Compound	Theory	Remark	ΔEr (each adsorbed species calculated separately) [eV]
CH2OH* → HCHO* + H* on the Si-terminated CoSi2(111) surface	optB88-vdW//rev-vdW-DF2	not checked against measurements	-0.38